tetragonal NiO6RuSr2 (P4/mbm) was studied in r2SCAN meta-GGA (remark: the magnetic order is undecided), where its net spin moment equals 0.38 μ_B/atom.
Within r2SCAN, against HSE06's band edges, N on O's site in PbAl2O4 (Ama2) is found to have a donor transition level below the conduction band minimum of 4.36 eV, an acceptor ionisation energy (EA − EV) of 2.25 eV and a N defect level depth (deepest level) of 2.25 eV.
Within r2SCAN meta-GGA, an orthorhombic Cs2CuMnS2Se2(1 1 0) slab (Fdd2) (remark: perhaps lowered by a distortion) is found to have a surface energy γ of 0.14 J m⁻².
Within r2SCAN meta-GGA, EuTa7O19 (P321) is found to have an enthalpy of formation of -3.14 eV atom⁻¹.
Within an optimally tuned hybrid with spin-orbit coupling, orthorhombic BaO4SrTi (Pnma) is found to have a computed energy gap of 3.96 eV.
orthorhombic MoRuSi (Pnma) was studied in r2SCAN meta-GGA, where its enthalpy of formation equals -0.40 eV atom⁻¹.
Within r2SCAN meta-GGA, Li8MgAl10O20 (P-1) is found to have a compression modulus of 158 GPa.
cubic lutetium pyrogermanate (ion: H, by: interstitial, directions: 3) was studied in HSE06 (on a learned potential's structures, which DFT didn't relax again where its forces were small, with any size correction from that potential's own relaxations, and in HSE06's lattice), where its 3D migration barrier of interstitial H (HSE06) equals 0.69 eV.
a tetragonal O4PdSb(1 0 0) slab (I4_1md) (slab: large) was studied in the study of adsorption in BEEF-vdW (on RPBE's structures), where its σ(E_ads) of OH from the BEEF-vdW ensemble equals 0.16 eV, its σ(E_ads) of OOH from the BEEF-vdW ensemble equals 0.32 eV and its BEEF-vdW error estimate for the adsorption energy of OH relative to that of OOH equals 0.22 eV.
cubic GaIn3O6 (Ia-3) was studied in an optimally tuned hybrid with spin-orbit coupling, where its computed energy gap equals 3.30 eV.
trigonal K2Ba4C12H7 (P-3m1) was studied in r2SCAN+rVV10, where its modulus of elasticity in shear equals 49 GPa and its Young modulus equals 119 GPa.
Within r2SCAN meta-GGA, orthorhombic Ni4Pt2VW2 (Immm) is found to have a density of 14.95 g/cm3, an energy above the convex hull of competing phases of 42 meV per atom, an E_coh of 5.84 eV atom⁻¹ and an electronic DOS g(EF) of 0.63 per eV per atom.
Within r2SCAN meta-GGA, tetragonal As2SSeSi4Zr4 (P4mm) is found to have a modulus of elasticity in shear of 87 GPa and a Young modulus of 211 GPa.
Within r2SCAN meta-GGA, H at an interstitial site (H(i)) in cubic barium indium tantalate (Ba2InTaO6) (Fm-3m) is found to have a binding energy Eb of one inserted H atom of -3.01 eV, a volume change on inserting one H atom of 6.4 Å^3 and a change in total magnetization of the cell upon insertion of one H atom of 1 Bohr magnetons.
Within r2SCAN+rVV10, an orthorhombic CdCs2Se2(0 1 0) slab (Ibam) is found to have a VBM depth below vacuum of 3.66 eV.
orthorhombic C3Ta2W2 (Pmc2_1) was studied in r2SCAN meta-GGA, where its enthalpy of formation equals -0.26 eV atom⁻¹.
Interstitial H in La3Cu3Sb4 (I-43d) was studied in r2SCAN, against HSE06's band edges, where its ΔE_form(H_i, q = +1) at the VBM equals 0.99 eV.
Within r2SCAN meta-GGA, orthorhombic As2NiRhY2 (Pmc2_1) is found to have a volume of 18.0 Å^3/atom.
Within r2SCAN meta-GGA, hexagonal Ni17Pr2 (P6_3/mmc) is found to have an enthalpy of formation of -0.12 eV atom⁻¹.
As measured, Zr2Si (I4/mcm) has a formation enthalpy of -210 kJ/mol, or -0.724 eV/atom (298 K). Within r2SCAN meta-GGA, Zr2Si (I4/mcm) is found to have an enthalpy of formation of -0.83 eV atom⁻¹.
Within r2SCAN+rVV10, orthorhombic BeCdTe2 (Pmc2_1) is found to have an enthalpy of formation of -0.45 eV atom⁻¹.
trigonal AlGaN2 (P3m1) was studied in HSE06 hybrid DFT, where its computed minimum vertical gap between the valence and conduction bands equals 4.25 eV.
Within HSE06+D3, Tl3In5(OH)16F8 (P-1) is found to have an enthalpy of formation of -1.45 eV atom⁻¹.
orthorhombic Al4Au2CoOsRu (Cmcm) was studied in r2SCAN meta-GGA, where its volume equals 13.9 Å^3/atom.